## HfO2 [Pca21], C on O's site next to Sc on Hf's site, charge 0, spin 1/2, on the O site with 3 Hf at a mean 2.10 Å, about C1 symmetry, nucleus: Hf with 6 O at 2.08 to 2.31 Å and 1 C at 2.35 Å, 2.35 Å from the atom with the most spin
HSE results
remark: this charge is never the stable one; the electron may be partly the host's own; the isotropic part lacks core polarization
hafnium-177 hyperfine interaction tensor eigenvalue closest to zero: 90.2 MHz
principal component of A(¹⁷⁷Hf) with the second-largest magnitude: 91.6 MHz
principal component of A(¹⁷⁷Hf) with the largest absolute value: 113 MHz